Simulation summary

LDA on r2SCAN+rVV10 geometries predicts that a free-standing (100) film of 8 cation layers cut from tetragonal (P42/nmc) ZrO2 (indexed on a 3.6 × 3.6 × 5.2 Å cell, with 1 HF taken up on each face per 37 Å² cell) (remark: not checked against measurements) has an E$_{surf}$ (mean of both faces, relative to the crystal and free HF at 0 K) of 0.54 J m⁻², a relative energy (references: bulk monoclinic P21/c and free HF, 0 K) of 211.9 meV per cation and a polymorph energy of the bulk from which the slab was cut, measured from the monoclinic (P21/c) bulk of 54.7 meV per cation. LDA on r2SCAN+rVV10 geometries predicts that a freestanding Hf$_{0.5}$Zr$_{0.5}$O$_2$ membrane with (110) faces and 6 cation layers, derived from the polar oIII polymorph (Pca2_1) (clean slab, c as the polar axis, Hf layers alternating with Zr layers) (remark: not checked against measurements) has an E$_{surf}$ (mean of both faces) of 1.77 J m⁻², an energy measured from that of the bulk P21/c monoclinic structure of 720.6 meV per cation, a polymorph energy of the bulk from which the slab was cut, measured from the monoclinic (P21/c) bulk of 43.9 meV per cation and an unsigned vacuum potential jump ΔV$_{vac}$ between opposite faces of 0.00 eV. LDA on r2SCAN+rVV10 geometries predicts that an M-phase (P21/c) HfO$_2$ (111) film with 5 layers of metal ions and vacuum on both sides (surface loading of 4 HF for every 49 Å² of each face) (remark: not checked against measurements) has an E$_{surf}$ (mean of both faces, relative to the crystal and free HF at 0 K) of -1.09 J m⁻², a relative energy (references: bulk monoclinic P21/c and free HF, 0 K) of -331.9 meV per cation and an adsorption energy per HF relative to the bare film (negative if favorable) of -2.076 eV.